First-principles data

At the r²SCAN+rVV10 level, SnHgK2Te2Se2 (Fmm2) shows an electron effective mass along [100] of 0.26 mₑ, an electron effective mass along [001] of 0.36 mₑ and a b-axis electron effective mass of 0.60 mₑ.

At the DFT-r2SCAN level, Rh4BaSi4 (I4/m) shows a ⟨V_Bader⟩(Ba) of 25.2 Å3, a ⟨V_Bader⟩(Rh) of 20.3 Å3 and a ⟨V_Bader⟩(Si) of 12.6 Å3.